titanium (P6/mmm) was studied in LDA, where its N(E) within ~0.2 eV of E_F equals 1.034 states/eV per atom and its average Fermi velocity equals 2.222 10⁵ m/s.
bismuth scandate (R3̄c) was studied in r2SCANh, where its theoretical minimum direct band gap equals 3.031 eV.
TiTaRu₂Si₄ (P2/m) was studied in PBE, where its calculated density equals 7.767 g/cm³, its average nearest-neighbour interatomic distance equals 2.500 Å, its lattice parameter a equals 5.311 Å, its length of lattice vector b equals 2.918 Å, its c equals 7.494 Å and its lattice angle β of the conventional cell equals 90.12 degrees.
In2AlAs2Sb (P3m1) was studied in LDA, where its enthalpy of formation equals -0.18 eV/atom.
Within PBE, Ge₃SSe₂ (Immm) is found to have an enthalpy of formation of -0.21 eV/atom.
ZrHf4N5 (I4/m) was studied in r2SCAN, where its calculated density equals 12.53 g/cm³, its average nearest-neighbour interatomic distance equals 2.239 Å, its lattice parameter a equals 7.157 Å, its c equals 4.529 Å and its average nearest-neighbor distance at the 6-coordinate Hf site equals 2.256 Å.
PbGe3S4 (Cm) was studied in r2SCAN, where its theoretical minimum direct band gap equals 1.350 eV.
Within PBE, ZrHfO₄ (P4̄m2) (on the lattice of ZrTiO4) is found to have a theoretical minimum direct band gap of 4.494 eV.
ZrGeTiSiS₈ (I4̄m2) (at 10 GPa) was studied in PBEsol (remark: doubtful), where its N(E) within ~0.4 eV of E_F equals 0.372 states/eV per atom.
W₃MoS₈ (Pmm2) (-1.2% biaxial strain in the (010) plane) was studied in PBE+D3(BJ), where its volume per atom equals 17.0 Å³ per atom.
Within LDA, CoAuCu2Sn4 (P2/m) (-2% biaxial strain in the (001) plane) is found to have a N(E) within ~0.2 eV of E_F of 0.507 states/eV per atom.
V2TaNbO8 (C2/m) (-3% biaxial strain in the (100) plane) was studied in PET-OMat-S (machine-learned potential), where its volume per atom equals 11.3 Å³ per atom.
Re₂SSeTe₂ (P3m1) was studied in LAK (remark: doubtful: it includes the strain energy of another functional's geometry), where its enthalpy of formation equals 0.09 eV/atom.
Within PBEsol, TiNbSiGe (Pmmm) (+1% uniaxial strain along [001]) is found to have a volume per atom of 15.5 Å³ per atom.
Within HSE06, Li₆ZnO₄ (P4₂/nmc) is found to have a theoretical E_gap of 5.30 eV.
An ultrathin sheet of VNi₃Te₈ (+0.75% biaxial strain in its plane) was studied in LDA, where its net spin moment equals 0.09 μ_B/atom.
CsCaBr₂I (Pmma) was studied in PBE, where its lattice parameter a equals 8.497 Å, its length of lattice vector b equals 5.745 Å, its c equals 8.532 Å, its calculated density equals 3.665 g/cm³ and its average nearest-neighbour interatomic distance equals 3.140 Å.
Within r2SCAN, GeSi₃O₈ (C2/m) is found to have a m_e* of 0.46 m₀.
Within LDA, PtBrCl (Cc) is found to have a m_e* of 0.58 m₀.
Within PBEsol, InTaN₂O (C2/m) (at 12 GPa) (remark: doubtful) is found to have a m_e* of 0.37 m₀.
wurtzite gallium arsenide (P6₃mc) was studied in PBE+D3(BJ), where its theoretical E_gap equals 0.40 eV. As measured, GaAs (phase not stated) has a band gap of 1.4 eV (cesiated surface).
VSn₂S₆ (P3̄m1) (at 2 GPa) was studied in rev-vdW-DF2, where its lattice parameter a equals 3.543 Å, its c equals 16.59 Å, its calculated density equals 4.425 g/cm³, its average nearest-neighbour interatomic distance equals 2.508 Å, its shortest Sn–neighbor distance in the first coordination shell equals 2.550 Å and its maximum distance from Sn to its first-shell neighbors equals 2.551 Å.
Within MACE-MPA-0+D3(BJ) (machine-learned potential), β-GaAlO3 (C2/m) (+3% uniaxial strain along [010]) is found to have an energy relative to the unstrained structure of 7.501 meV per atom and a uniaxial stress (+ tensile, − compressive) of 7.770 GPa.
PtNi₂ (P2/m) (+1.5% biaxial strain in the (001) plane) was studied in PBEsol, where its net spin moment equals 0.55 μ_B/atom.
Au₂Mg (I4/mmm) was studied in LAK, where its volume per atom equals 18.6 Å³ per atom.
Within r2SCAN+rVV10, SnPtS₂Se₂ (C2/m) is found to have a volume per atom of 23.3 Å³ per atom.
CdPd₂ (Fd3̄m) was studied in r2SCAN, where its lowest Γ-point phonon frequency excluding acoustic modes (imaginary reported as negative) equals -42.91 cm^-1.
Y₂ScAlO₆ (P6̄m2) was studied in SevenNet-0 (machine-learned potential), where its enthalpy of formation equals -3.42 eV/atom.
Within LAK, W₄MoN₅ (P6̄m2) (-1% biaxial strain in the (0001) plane) (remark: doubtful) is found to have an energy relative to the unstrained structure of 4.852 meV per atom.
ScInZn2Al2O8 (Pm) (at 3 GPa) was studied in r2SCAN, where its m_e* equals 0.34 m₀.
Within GW (G₀W₀@PBE), orthorhombic perovskite barium titanate is found to have a theoretical minimum direct band gap of 4.500 eV. When BaTiO3 (tetragonal, P4mm) is measured, the smallest direct gap is 3.13 eV (single crystal, 298 K, from k^2 extrapolation, optical absorption edge).
Within PBEsol, SnSi2O6 (C2) (+2% uniaxial strain along [001], other dimensions held) is found to have a theoretical E_gap of 3.30 eV.